First-principles data

[r2SCAN+U] TlCr(PO4)2 (space group R-3): magnetisation μ0M = 0.079 T, DOS spin polarization at EF = 77 %